DFT results

trigonal MnCo₂Pd (P3m1) by DFT (PBEsol) → bulk modulus 149 GPa